DFT results

Crystal  Space group  Case  Method  Remark  Result
Ba$_{2}$Cd$_{2}$Sb$_{3}$  C2/m  silver substituting for cadmium (AgCd) (site 1 of 2), dopant: Ag, 12.5%  hybrid DFT (HSE06)  -  theoretical widest DOS gap near the Fermi level E$_{F}$ 0.382 eV; theoretical gap between the highest occupied and lowest unoccupied levels 0.000 eV
Co$_{2}$GeZn(1 1 0)  P4/mmm  thickness t = 10.0 Å  optB86b-vdW  doubtful: it includes the strain energy of another functional's geometry  surface energy σ 1.50 J/m²
PtAg  -  (10-11) film, about 9 Å thick ({20-21} on the underlying hexagonal axes), with Au for the outermost Ag  hybrid DFT (HSE06)  -  theoretical energy band gap 0.00 eV
Zn8Se3Te5  P3m1  Sb substituting for Se (site 3 of 3), 1 in 9  DFT (PBEsol)  -  unit-cell edge length a 4.167 angstrom; c 27.64 angstrom; change in average atomic volume 0.677 %